First-principles data

HSE run on (10-10) trigonal PuRb2Cl6 surface in P-3m1, t_film = 18.8 Å finished: calculated band gap = 2.7 eV